Computed values

With PBE0-D3(BJ) on r2SCAN+rVV10 geometries, we obtain for one CO molecule in carbon-doped oxide (SiCOH) with one CH3 for every three Si (amorphous Si30C10O55H30 model) (guest in the most stable position of one cell, its centre 2.58 Å from the nearest atom of the empty glass, nearest guest–host pair C–H at 2.69 Å) (remark: not checked against measurements; the glass is a bond-switching model) an incorporation energy E_inc (free-gas reference, negative means bound) of -0.24 eV.